Mn1 Ru1 Zn4 in P4/mmm by DFT-PBEsol -> B0 130 GPa
ScInW2O8 in P-3m1 by DFT-PBEsol -> B0 37 GPa
Nb1 Zn2 in I4/mmm by HSE03 -> B0 124 GPa
Al1 Ca2 Zn2 in Immm by PET-MAD-S 1.6 (machine-learned potential) -> B0 42 GPa
Co1 Cs1 O2 in P4/nmm by DFT-PBEsol (remark: not the ground state; doubtful: it relaxed to a cell whose proportions differ from the given one's by over 8%) -> B0 38 GPa
Hg1 S4 Te2 Zn5 in Cm by DFT-PBEsol -> B0 63 GPa
C1 Ge1 Nb1 Zr1 in P-6m2 by DFT-PBEsol -> B0 182 GPa
Cd4 Mg2 Se5 Te1 in Cm by PET-OMat-S (machine-learned potential) -> B0 43 GPa
Be1 Mg1 S6 Zn4 in P3m1 by PET-OMat-S (machine-learned potential) -> B0 68 GPa
Ba1 Cd1 Cu2 O4 in Cmmm by DFT-PBEsol -> B0 77 GPa
At2 Hg1 in P42/nmc by DFT (LDA) -> B0 19 GPa
Ce3FeN in Pm-3m by MACE-MPA-0 (machine-learned potential) (remark: not the ground state) -> B0 67 GPa
rock-salt TiN in Fm-3m by DFT (r2SCAN) -> B0 296 GPa [observed: bulk modulus 288 GPa (rock salt (B1))]
Al1 Pt2 W1 in P4/mmm by DFT-PBEsol -> B0 259 GPa
In2 Mg1 Se6 Zn2 in P1 by DFT (r2SCAN) -> B0 39 GPa
In2 Li1 Pd1 in Fm-3m by DFT-PBEsol -> B0 83 GPa
BaCaSi4 in P-3m1 by DFT-PBEsol -> B0 61 GPa
Ir3 Y2 Zn1 in R-3m by MACE-MPA-0 (machine-learned potential) -> B0 156 GPa
Ag1 Cu5 Pt2 in I4/mmm by PET-OMAD-S (machine-learned potential) -> B0 169 GPa
Ir1 Mn2 Rh3 Ta2 in Fmmm by DFT (r2SCAN) (remark: doubtful: it relaxed to a cell whose proportions differ from the given one's by over 8%) -> B0 232 GPa
Br1 Cd2 Cl1 F4 Rb2 in I4mm by PET-MAD-S 1.6 (machine-learned potential) -> B0 27 GPa
Br2 Cs2 O1 Rb2 in I4/mmm by SevenNet-0 (machine-learned potential) -> B0 12 GPa
C4 Hf1 Mo3 in Cmmm by hybrid DFT (HSE06) -> B0 340 GPa
Mo1 Ni1 Pt1 Ta1 in Pmmm by DFT-PBEsol -> B0 264 GPa